[HSEsol] RbFeMo₂O₈ (10-10) surface (space group P-3, no. 147), thickness t = 14.8 Å (remark: not the ground state): CBM depth below vacuum = 4.09 eV
[HSE06] InRhO₃ perovskite (100) surface, thickness t = 5.4 Å: CBM depth below vacuum = 4.69 eV
[HSE06] Rb₃CrH₆ (110) surface (space group Fm-3m, no. 225), thickness t = 9.3 Å: CBM depth below vacuum = 1.67 eV
[rev-vdW-DF2] ZrSnS₄ (space group C2/c, no. 15), 2D sheet, 2 layers thick: CBM depth below vacuum = 5.96 eV
[LDA] MgZn4Se4Te (space group Imm2), (010) surface, 6.1 Å film: CBM depth below vacuum = 3.91 eV
[r2SCAN+SOC] KMoPO₅Cl (100) surface (space group P4/nmm, no. 129), thickness t = 6.4 Å: CBM depth below vacuum = 3.55 eV
[rVV10] InGeS₃ (space group P-31m, no. 162), 2D sheet, 4 layers thick: CBM depth below vacuum = 5.39 eV
[r²SCAN] BaSO₄ (001) surface (space group Pnma, no. 62), thickness t = 7.1 Å: CBM depth below vacuum = 0.93 eV
[PBEsol+D3] K₂HgTe₂ (010) surface (space group C2/m, no. 12), thickness t = 10.6 Å: CBM depth below vacuum = 2.99 eV
[LDA] Ca₂NCl (11-20) surface (space group P6₃/mmc, no. 194), thickness t = 9.0 Å (remark: doubtful: the result may owe much to the strain of another method's geometry): CBM depth below vacuum = 2.37 eV
[vdW-DF-cx] CsTaSBr4 (space group C2), (100) surface, 5.6 Å film: CBM depth below vacuum = 4.53 eV
[r²SCAN] RbMgAgTe₂, (100) thin film, ~9 Å thick, outermost Te replaced by S: CBM depth below vacuum = 2.39 eV
[AM05] Zn₂SiF₈ (001) surface (space group C2/m, no. 12), thickness t = 8.5 Å: CBM depth below vacuum = 3.43 eV
[HSE06] In₂HfSe₃ (space group P2₁/m, no. 11), 2D sheet, thickness 1 layer: CBM depth below vacuum = 3.41 eV
[PBEsol+D3(BJ)] K₂Sn₃Te₅ (010) surface (space group C2/m, no. 12), thickness t = 9.0 Å: CBM depth below vacuum = 4.13 eV
[GGA-PBEsol] BaZrWN₄ (110) surface (space group P2₁/m, no. 11), thickness t = 8.0 Å (remark: doubtful: the cells may differ in a second way, such as a distortion that only some of them made, so their differences needn't come from the stated change): CBM depth below vacuum = 2.03 eV
[WC] KTlCl₄ (101) surface (space group I4₁/a, no. 88), thickness t = 12.6 Å: CBM depth below vacuum = 4.67 eV
[HISS] Y2PtAs2, (11-20) film, about 8 Å thick (on the ordered crystal's own axes) (remark: doubtful: this k-mesh is coarse for a metal): CBM depth below vacuum = 3.57 eV
[LAK] monoclinic MgWO₄ (001) surface, thickness t = 9.9 Å: CBM depth below vacuum = 3.84 eV
[GGA-PBEsol] PtS₂, 2D sheet: CBM depth below vacuum = 4.55 eV
[MS0] Hf₄ZrS₈Te₂, 2D sheet: CBM depth below vacuum = 4.97 eV
[GGA-PBEsol] Pb3SSe2 (space group P-3m1), (11-20) surface, 4.3 Å film: CBM depth below vacuum = 3.24 eV
[HISS+SOC] Ca₂PbBr₆ (space group C2/m, no. 12), 2D sheet, thickness 1 layer: CBM depth below vacuum = 3.82 eV
[r²SCAN] K₂NiO₂, (110) thin film, ~11 Å thick, outermost Ni replaced by Mn: CBM depth below vacuum = 2.60 eV